We ran PBE0 on Cd6SSe2Te3 [#156] and found that its calculated smallest direct gap is 1.585 eV. We ran HSE06 on intermetallic Nb2Au [#129] and found that its formation energy is -0.14 eV/atom. We ran HSE06 on intermetallic OsIn3 [#136] and found that its volume is 22.6 Å³/atom. When intermetallic PdCo2Sn4 [#166] is calculated with r2SCAN+rVV10, the formation energy is -0.09 eV/atom. When Nb2MoPt [Immm] is calculated with HSE06, the density of states within about 0.4 eV of the Fermi level is 0.882 states/eV per atom. We ran PBEsol on Sr2AlAsO6 [#225] (remark: without LO-TO splitting) and found that its highest zone-center phonon is 786 cm-1. Measurements on unstrained InSb (cubic, F-43m) find a band gap of 0.18 eV (300 K). We ran HSE06 on wurtzite InSb (+5.4% [1-100]/[0001] shear strain) (remark: doubtful: the gap is so narrow that the bands may be crossed or inverted) and found that its calculated smallest direct gap is 0.191 eV. When ordered Sn0.75Si0.25O2 [#65] (constrained to the Sn3GeO8 lattice) is calculated with PBEsol, the calculated band gap is 0.81 eV. We ran HSE06 on ordered Cs0.5Li0.5AgBr2 [#23] and found that its highest zone-centre vibration of the computed cell is 287.4 cm⁻¹. We ran rVV10 on MgSnS2 (magnesium tin sulfide) [#186] (remark: without LO-TO splitting) and found that its highest zone-center phonon is 365 cm-1. When LaZnSi (lanthanum zinc silicide) [#119] is calculated with PBEsol, the bulk modulus is 83 GPa. When intermetallic HfNb2Rh6Zn3 [#71] is calculated with HSE06, the density of states within about 0.4 eV of the Fermi level is 0.432 states/eV per atom.